DFT results

rSCAN predicts that Sc3P2Bi [P6_3/mmc, no. 194] (-4.5% uniaxial strain along [0001]) (remark: doubtful: the average over energy may be far from the value at the Fermi level itself, and can even change the other way) has a density of states within about 0.4 eV of the Fermi energy of 0.337 states/eV per atom. DFT-HSE06 gives ScTl3C3 [P6_3/mmc, no. 194] a density of states within about 0.4 eV of the Fermi energy of 0.052 states/eV per atom.